First-principles data

Calculations on Mg$_{3}$PdZn(110) (C2/m, #12) (8.7-Å-thick slab) with PET-OMat-S (machine-learned potential) yield a surface energy of 0.8 J m-2.
Calculations on CaCo$_{4}$As$_{2}$(001) (P4$_{2}$/mnm, #136) (9.0-Å-thick slab) with MACE-MPA-0 (machine-learned potential) yield a surface energy of 1.6 J m-2.
With r2SCAN+D3(BJ), we obtain for the (11-20) surface of Sc2NS (P63/mmc) (6.6 Å film) a surface energy of 2.0 J m-2.
Calculations on the (001) surface of Hf4S (P2/c) (5.7 Å film) with LDA (remark: doubtful: it includes the strain energy of another functional's geometry) yield a surface energy of 2.0 J m-2.
With HSE12s, we obtain for RaPbTeO$_{6}$(11-20) (P312, #149) (11.0-Å-thick slab) (remark: doubtful: it includes the strain energy of another functional's geometry) a surface energy of 0.9 J m-2.
With SevenNet-l3i5+D3(BJ) (machine-learned potential), we obtain for ordered BaSe$_{0.5}$Te$_{0.5}$(100) (Pmmn, #59) (11.9-Å-thick slab) a surface energy of 0.7 J m-2.
Calculations on RuAgCu$_{2}$(11-20) (P3m1, #156) (8.0-Å-thick slab) with GGA-PBEsol yield a surface energy of 1.7 J m-2.
With GGA-PBEsol, we obtain for MgPtPdAl(110) (F-43m, #216) (8.7-Å-thick slab) a surface energy of 1.3 J m-2.
Calculations on FeIr$_{2}$(100) (C2/m, #12) (4.7-Å-thick slab) with MACE-MPA-0 (machine-learned potential) (remark: not the ground state) yield a surface energy of 2.8 J m-2.
Calculations on Rb$_{2}$TaCl$_{6}$(111) (Fm-3m, #225) (5.7-Å-thick slab) with r²SCAN yield a surface energy of 0.1 J m-2.
Calculations on the (001) surface of Ti2NiAs (P21/m) (13.1 Å film) with r2SCAN+rVV10 yield a surface energy of 2.2 J m-2.
Calculations on MnPt$_{2}$Al$_{4}$(10-11) (R-3m, #166) (10.8-Å-thick slab) with LDA (remark: doubtful: it includes the strain energy of another functional's geometry) yield a surface energy of 2.0 J m-2.
Calculations on Co$_{3}$Zn(11-20) (P-6m2, #187) (5.0-Å-thick slab) with PET-OMat-S (machine-learned potential) yield a surface energy of 2.0 J m-2.
Calculations on the (0001) surface of Fe2Al (P-3m1) (12.7 Å film) with HSE (remark: doubtful: it includes the strain energy of another functional's geometry) yield a surface energy of 2.6 J m-2.
Calculations on Ba$_{2}$SrMg(110) (P4mm, #99) (9.0-Å-thick slab) with GGA-PBEsol yield a surface energy of 0.4 J m-2.
Calculations on TiNi$_{2}$CuAl$_{2}$(010) (Amm2, #38) (6.3-Å-thick slab) with MACE-MPA-0 (machine-learned potential) yield a surface energy of 1.5 J m-2.
Calculations on Zr$_{3}$Rh$_{2}$PdAl$_{3}$(10-10) (P-62m, #189) (6.2-Å-thick slab) with r²SCAN yield a surface energy of 2.2 J m-2.
Calculations on KAuTe$_{2}$(100) (P4/mbm, #127) (4.0-Å-thick slab) with SCAN+rVV10 (remark: doubtful: it includes the strain energy of another functional's geometry) yield a surface energy of 0.2 J m-2.
With PET-OMat-S (machine-learned potential), we obtain for MnFeGa(110) (I4mm, #107) (3.7-Å-thick slab) a surface energy of 1.6 J m-2.
Calculations on BaAl$_{2}$Te$_{4}$(100) (P4/nbm, #125) (8.4-Å-thick slab) with GGA-PBEsol yield a surface energy of 0.2 J m-2.
With r²SCAN, we obtain for Cd$_{2}$HgTe$_{3}$(010) (Cc, #9) (13.8-Å-thick slab) a surface energy of 0.2 J m-2.
With WC, we obtain for La$_{2}$Ir(10-10) (P-3m1, #164) (14.6-Å-thick slab) (remark: doubtful: it includes the strain energy of another functional's geometry) a surface energy of 0.9 J m-2.
With PET-OMat-S (machine-learned potential), we obtain for Mg$_{6}$AuBi$_{2}$(10-10) (P-62m, #189) (13.2-Å-thick slab) a surface energy of 0.4 J m-2.
Calculations on HfRuNiSi$_{2}$(100) (I-4m2, #119) (7.6-Å-thick slab) with r²SCAN yield a surface energy of 2.5 J m-2.